Simulation summary

LiS6Ti3 in P-3m1, neutral vacancy on the Li sublattice, supercell size: 40 atoms
functional: PBEsol
density of states within about 0.4 eV of the Fermi level: 0.314 states/eV per atom

CSi3 in P-4m2, Al atom occupying a Si lattice site (next to 4 Si), x_Al = 4.17%
functional: GFN1-xTB (tight binding)
density of states within about 0.4 eV of the Fermi level: 0.204 states/eV per atom

Ag2BiLi4Sb in P4/nmm, neutral vacancy on the Ag sublattice (next to 8 Li and 4 Sb), supercell size: 32 atoms
functional: PBE+D3(BJ)
remark: doubtful
density of states within about 0.4 eV of the Fermi level: 0.185 states/eV per atom

PtSe4Sn in P-3m1, Al atom occupying a Sn lattice site, 1 out of 4
functional: PBE+D3(BJ)
density of states within about 0.4 eV of the Fermi level: 0.194 states/eV per atom

CSiSn2 in P3m1
functional: optB88-vdW
density of states within about 0.4 eV of the Fermi level: 0.183 states/eV per atom

AuPt7 in Fm-3m
functional: PW91
density of states within about 0.4 eV of the Fermi level: 1.259 states/eV per atom

MoTe4W in Pmn2_1
functional: r2SCAN+D3(BJ)
density of states within about 0.4 eV of the Fermi level: 0.253 states/eV per atom

NiPt3Si4 in Pmc2_1
functional: r2SCAN
density of states within about 0.4 eV of the Fermi level: 0.257 states/eV per atom

TaNb3As4P4 in Cm
functional: PBE
density of states within about 0.4 eV of the Fermi level: 0.151 states/eV per atom
energy of mixing from NbAsP and TaAsP in the Cm structure: -4.479 meV/atom

Ta3Hf2C5 in I4/mmm, O substituting for C (next to 6 Ta), 10% O
functional: WC
density of states within about 0.4 eV of the Fermi level: 0.323 states/eV per atom

B2Li4Pd3Pt3 in P2_1, neutral antisite Li on the Pt sublattice (site 1 of 3), supercell size: 24 atoms
functional: LDA
density of states within about 0.4 eV of the Fermi level: 0.288 states/eV per atom

Ba2TiNbO6 in P4/mmm
functional: LDA
density of states within about 0.4 eV of the Fermi level: 0.213 states/eV per atom

PdSe2 in Pa-3, As substituting for Se, 12.5% As
functional: r2SCAN
density of states within about 0.4 eV of the Fermi level: 0.516 states/eV per atom

CSiTaW in P-1, neutral antisite W on the Si sublattice, 24-atom supercell, +1.2% in-plane biaxial strain, (001)-oriented in the ordered crystal's frame
functional: PW91
density of states within about 0.4 eV of the Fermi level: 0.436 states/eV per atom

CHf3N5Zr3 in Cm
functional: LDA
density of states within about 0.4 eV of the Fermi level: 0.261 states/eV per atom

AlCNbTi in P-3m1
functional: rSCAN
density of states within about 0.4 eV of the Fermi level: 0.327 states/eV per atom